PdTi3Se6 (R-3, no. 148) / DFT (r2SCAN) / nearest neighbours (Ti–Se): 2.56 Å / nearest neighbours (Pd–Se): 2.64 Å
SrMg12 (I4/mmm) / DFT (r2SCAN) / nearest neighbours (Mg–Mg): 2.97 Å / nearest neighbours (Sr–Mg): 3.71 Å
Nb2FePtSn2 (I-42d, no. 122) / DFT (r2SCAN) / nearest neighbours (Nb–Fe): 2.58 Å / nearest neighbours (Fe–Sn): 2.60 Å / nearest neighbours (Pt–Sn): 2.68 Å
Zr5Ge3P (P63/mcm) / DFT (r2SCAN) / nearest neighbours (Zr–P): 2.58 Å / nearest neighbours (Zr–Ge): 2.81 Å / nearest neighbours (Zr–Zr): 2.89 Å
ordered Ba0.5Sr0.5Sn3 (P-6m2, no. 187) / DFT (r2SCAN) / nearest neighbours (Sn–Sn): 3.08 Å / nearest neighbours (Ba–Sn): 3.63 Å / nearest neighbours (Sr–Sn): 3.63 Å
Sr6Pd2N (P21/c, no. 14) / DFT (r2SCAN) / nearest neighbours (Sr–N): 2.57 Å / nearest neighbours (Sr–Pd): 3.07 Å
Hf2TiRh9 (P4/mmm, no. 123) / DFT (r2SCAN) / nearest neighbours (Rh–Rh): 2.69 Å / nearest neighbours (Ti–Rh): 2.69 Å / nearest neighbours (Hf–Rh): 2.75 Å
Tl9SmTe6 (I4/m, no. 87) / r2SCAN+rVV10 / nearest neighbours (Sm–Te): 3.13 Å / nearest neighbours (Tl–Te): 3.20 Å
CuCo2(AsO4)2 (P-1, no. 2) / r2SCAN+U / nearest neighbours (As–O): 1.67 Å / nearest neighbours (Cu–O): 1.91 Å / nearest neighbours (Co–O): 2.00 Å
Na3POSe3 (Cmc21, no. 36) / DFT (r2SCAN) / nearest neighbours (P–O): 1.53 Å / nearest neighbours (P–Se): 2.21 Å / nearest neighbours (Na–O): 2.29 Å
Sc3AgIn2 (P4/mmm, no. 123) / DFT (r2SCAN) / nearest neighbours (Sc–Ag): 2.94 Å / nearest neighbours (Sc–In): 3.09 Å
Ni5Pt6As (Immm, no. 71) / DFT (r2SCAN) / nearest neighbours (Ni–Pt): 2.57 Å / nearest neighbours (Pt–As): 2.63 Å
BaTh2NpN5 (Immm, no. 71) / DFT (r2SCAN) / nearest neighbours (Np–N): 2.06 Å / nearest neighbours (Th–N): 2.34 Å / nearest neighbours (Ba–N): 3.13 Å
Zr6IrPd (I4/mmm, no. 139) / DFT (r2SCAN) / nearest neighbours (Zr–Ir): 2.86 Å / nearest neighbours (Zr–Pd): 2.86 Å / nearest neighbours (Zr–Zr): 3.13 Å
MgPt5Ge (P4/mmm) / DFT (r2SCAN) / nearest neighbours (Pt–Ge): 2.52 Å / nearest neighbours (Mg–Pt): 2.78 Å
NbPdGa (I4mm) / DFT (r2SCAN) / nearest neighbours (Pd–Ga): 2.61 Å / nearest neighbours (Nb–Ga): 2.78 Å
ZrPdSn (Pnma) / DFT (r2SCAN) / nearest neighbours (Pd–Sn): 2.68 Å / nearest neighbours (Zr–Sn): 2.94 Å
C11H9Br3Cu2N2O2 (P-1, no. 2) / r2SCAN+rVV10 / nearest neighbours (H–O): 0.98 Å / nearest neighbours (H–C): 1.08 Å / nearest neighbours (N–C): 1.34 Å / nearest neighbours (C–O): 1.40 Å / nearest neighbours (Cu–O): 1.94 Å / nearest neighbours (Cu–Br): 2.35 Å
Na3USe4 (Cmmm, no. 65) / r2SCAN+rVV10 / nearest neighbours (U–Se): 2.67 Å / nearest neighbours (Na–Se): 2.90 Å
Pu2Ir3Al (R-3m, no. 166) / DFT (r2SCAN) / nearest neighbours (Ir–Al): 2.54 Å / nearest neighbours (Pu–Pu): 2.84 Å
Sr3Hg2 (P4/mbm, no. 127) / DFT (r2SCAN) / nearest neighbours (Sr–Hg): 3.44 Å
Sr2Au4Ge3Sb (P-4m2, no. 115) / DFT (r2SCAN) / nearest neighbours (Au–Ge): 2.51 Å / nearest neighbours (Au–Sb): 2.78 Å / nearest neighbours (Sr–Au): 3.45 Å
Np(SO4)2 (C2/m, no. 12) / DFT (r2SCAN) / nearest neighbours (S–O): 1.46 Å / nearest neighbours (Np–O): 2.30 Å
Ag5Se2S (Imm2, no. 44) / DFT (r2SCAN) / nearest neighbours (Ag–S): 2.50 Å / nearest neighbours (Ag–Se): 2.73 Å